Computed values

We ran r²SCAN+D3(BJ)-ATM+SOC on barium triselenide (BaSe$_3$) (C2/m) (remark: doubtful: it includes the strain energy of another functional's geometry) and found that its formation energy from the elements is -1.2 eV per atom. When Y$_2$SnS (R$\bar{3}$m) is calculated with LDA, the formation energy from the elements is -1.5 eV per atom. When Zr2PtS3Se3 (P3m1) is calculated with HSE06+D3(BJ), the formation energy from the elements is -1.3 eV per atom. We ran rSCAN on Mg$_3$Y$_3$AuSi$_2$ (P$\bar{6}$2m) (remark: doubtful: it includes the strain energy of another functional's geometry) and found that its formation energy from the elements is -0.8 eV per atom.